First-principles data

compound, symmetry, system, functional, remark, result
Al2CuRu3(11-20) slab, "P-3m1, #164", slab thickness = 6.3 Å, DFT (r2SCAN), -, density of states within about 0.2 eV of the Fermi level 1.176 states/eV per atom
Sn2Se3, "P-3m1, #164", "nanosheet, 2 monolayers", MS0, -, work function 4.95 eV
SnNi2U2, "P4/mbm, #127", -, DFT (PBEsol), -, volume 17.9 Å³ per atom
TlMnVBr6, P312, -, DFT (PBEsol), -, density of states within about 0.4 eV of the Fermi level 0.479 states/eV per atom; spin polarisation near the Fermi level 100 %; largest spin moment on one atom 4.363 μB
ZnHg5S6, "P3m1, #156", "neutral S vacancy (site 6 of 6), 36-atom supercell, referenced to the pure elements", hybrid DFT (HSE06), doubtful: it includes the strain energy of another functional's geometry, defect formation energy 1.47 eV
InZn7Sr2, "P-4m2, #115", "neutral Sr vacancy, 30-atom supercell, referenced to the pure elements", PET-OMat-S (machine-learned potential), -, defect formation energy 2.60 eV
TiCr2S6, C2/m, -, OFR2, -, net moment 0.49 μB per atom
FeRaLiF6, "P312, #149", -, r²SCAN+rVV10, -, largest spin moment on one atom 4.172 μB
TlAcSe2(11-20) slab, "R-3m, #166", slab thickness = 13.5 Å, hybrid DFT (HSE06), -, calculated smallest direct gap 2.320 eV
MgBa3Ge2(010) slab, "Ibam, #72", slab thickness = 7.7 Å, DFT (PBEsol), -, calculated band gap 0.00 eV
SnCa2Se4(010) slab, "Pbam, #55", slab thickness = 17.5 Å, PBEsol+D3, -, electron affinity 4.68 eV
Hf8CN5, "P1, #1", -, DFT (LDA), -, density of states within about 0.4 eV of the Fermi level 0.469 states/eV per atom
SnCoY(100) slab, "Pnma, #62", slab thickness = 10.8 Å, DFT (r2SCAN), -, density of states within about 0.2 eV of the Fermi level 0.687 states/eV per atom
Heusler Co2MnSi, -, "Be incorporated on the Co sublattice, 1/16 substitution", DFT (PBEsol), -, substitution energy 0.87 eV
Fe2Sr2OSe2F2, "I4/mmm, #139", "neutral Fe vacancy, 36-atom supercell, referenced to the pure elements", DFT (PBEsol), -, defect formation energy -0.11 eV
cubic perovskite BaMoO3, Pm-3m, "Sn substituting for Mo, 1 in 8", optPBE-vdW, -, density of states within about 0.4 eV of the Fermi level 0.381 states/eV per atom
Ga3Mn, "P4_2/mnm, #136", -, PBEsol+SOC, -, "density of states within about 0.4 eV of the Fermi level 0.381 states/eV per atom; largest spin moment on one atom 0.956 μB; largest orbital moment on one atom, in size 0.011 μB"
SnAuScS2Se, "Cmcm, #63", "Pb incorporated on the Au sublattice, 1/6 substitution", PET-MAD-S 1.6 (machine-learned potential), -, substitution energy 0.43 eV
PtRhMo2, "P4/mmm, #123", "neutral Mo-on-Pt antisite, 32-atom simulation cell", PBEsol+DMFT, -, largest lasting moment of a d shell in the paramagnet 0.148 μB; largest instantaneous moment of a d shell 1.771 μB
ordered Ba0.5Sr0.5Zn, "R3m, #160", "neutral Zn self-interstitial, 28-atom supercell, referenced to the pure elements", optPBE-vdW, doubtful: it includes the strain energy of another functional's geometry, defect formation energy -0.22 eV
PuCl3, -, "Te incorporated on the Cl sublattice (2-fold site) in a sheet, 1/24 substitution", DFT (PBEsol), -, largest spin moment on one atom 4.640 μB
GeSc2Te4, I-4, -, PET-MAD-S 1.6 (machine-learned potential), -, elastic constant C44 6.31 GPa; Poisson's ratio (Hill average) 0.381; longitudinal speed of sound in a polycrystal 2.484 km/s; transverse speed of sound in a polycrystal 1.091 km/s; elastic Debye temperature 109.5 K
InAg2Mg8(010) slab, "Imm2, #44", slab thickness = 7.1 Å, HISS, -, density of states within about 0.2 eV of the Fermi level 0.281 states/eV per atom
gamma′-Co3Ta, -, "Pb incorporated on the Ta sublattice, 1/8 substitution", DFT (PBEsol), -, substitution energy 3.20 eV